DFT results

Compound; Space group; System; Method; Remark; Result
Sn2GeS2Se4; -; Bi-on-Sn substitution (BiSn) in a sheet, 16.7% Bi; r²SCAN; -; calculated max. energy gap near EF 0.828 eV
Zr2Ir6B; Fm-3m; (111) surface, 18.6 Å film; HSEsol; -; density of states N(E) averaged over approximately EF ± 0.2 eV 0.292 states/eV per atom
Y6ZnSe5; C2/m; neutral Zn self-interstitial (Zn_i), 36-atom cell; r²SCAN; -; density of states N(E) averaged over approximately EF ± 0.4 eV 0.368 states/eV per atom
TaNb4Mo5; P4/mmm; -; r²SCAN; -; "a 3.218 Å; lattice parameter c 16.10 Å"
Y5NiSe4; I4/m; -; HSE06; doubtful: it includes the strain energy of another functional's geometry; formation energy per atom -1.69 eV per atom
(010) BaCaO2 surface; Pnma; 9.2 Å film; r2SCAN+rVV10; -; surface energy per unit area 1.17 J/m2
WTaAs3; C2/m; -; HSE12s; -; calculated band gap 0.00 eV
Ga7P2As5; I-4m2; Sb substituting for As (site 3 of 3), 1 in 10; PET-MAD-S 1.6 (machine-learned potential); -; ΔE_sub 0.64 eV
MgGa2GeN4; I-42m; (100) surface, 6.9 Å film; PBEsol; -; surface energy per unit area 3.12 J/m2
(001) Au2Ga5 surface; C2/c; 7.4 Å film; PBEsol+D3(BJ); -; density of states N(E) averaged over approximately EF ± 0.2 eV 0.364 states/eV per atom
La8Ge3Se5; R-3m; -; PET-OMat-S (machine-learned potential); -; volume 29.6 A^3/atom
(11-20) IrCo surface; P-6m2; 4.0 Å film; PBEsol; -; surface energy per unit area 3.12 J/m2
(10-11) La2Pd6In surface; P-3m1; 15.5 Å film; r²SCAN; -; density of states N(E) averaged over approximately EF ± 0.2 eV 0.303 states/eV per atom
(10-10) MoCo5 surface; P-62m; 11.3 Å film; MACE-MPA-0 (machine-learned potential); -; surface energy per unit area 2.87 J/m2
(001) Bi2O2S surface; Pnnm; 5.7 Å film; HSE06; -; EA 4.45 eV
In3GaAl3P7; Cm; neutral vacant P site (VP) (site 3 of 7), 42-atom cell; r²SCAN; -; largest local spin magnetic moment μ_spin 0.106 μB